Computed values

compound	space group	case	functional	remark	result
orthorhombic Zr3Sc3Rh4In6 intermetallic	Amm2	-	GGA-PBEsol	-	mean density of states in a window of roughly ±0.4 eV centred on EF 0.589 states/eV per atom
Hf4TaN4	I4/m	-	r²SCAN+SOC	-	formation energy per atom -1.63 eV per atom
monoclinic Ru4PtNi intermetallic	Pm	-	HSE06 hybrid DFT	doubtful: it includes the strain energy of another functional's geometry	formation energy per atom 0.15 eV per atom
tetragonal Co3Pd2 intermetallic	P4/mmm	-	vdW-DF-cx	-	net spin moment 1.21 μ_B/atom
tetragonal ordered ReCoPdGa0.5Al0.5	P-4m2	-	GGA-PBEsol	-	net spin moment 0.32 μ_B/atom
rhombohedral Al5N3PSb	R3m	-	GGA-PBEsol	-	formation energy per atom -0.76 eV per atom
monoclinic lanthanum zirconate	C2/m	+3% biaxial strain in the (001) plane	r2SCAN meta-GGA	-	computed min. direct gap 4.557 eV
orthorhombic Ge2SnC2	Ima2	-	PET-MAD-S 1.6 (machine-learned potential)	without LO-TO splitting	ω_max(Γ) 1198 cm⁻¹
monoclinic ordered TiW0.5Mo0.5C2	C2/m	-	PET-OMat-S (machine-learned potential)	-	G_Hill 186.6 GPa; Hill-averaged Young's modulus 462.0 GPa; VRH Poisson's ratio 0.238; polycrystalline longitudinal sound velocity 7.970 km/s; polycrystalline transverse sound velocity 4.673 km/s; ΘD (elastic) 709.2 K
monoclinic La2Pd4Pt2In intermetallic	C2/m	-	r2SCAN meta-GGA	-	ρ 11.13 g/cm³; average nearest-neighbour interatomic distance 2.740 angstrom; lattice constant a 9.957 angstrom; cell length b 5.762 angstrom; cell length c 6.490 angstrom; cell angle beta (conventional cell) 104.4 °
orthorhombic TiNb3C4 (titanium niobium carbide)	Pmm2	on the lattice of TiNb3B4	r²SCAN+D3(BJ)-ATM	-	mean density of states in a window of roughly ±0.2 eV centred on EF 0.469 states/eV per atom
MnFe8Pt3Pd4	P4mm	-	HSE12s	-	mean density of states in a window of roughly ±0.4 eV centred on EF 0.305 states/eV per atom; spin polarization around the Fermi energy -35.90 %; largest single-site spin moment (m_max) 4.216 μ_B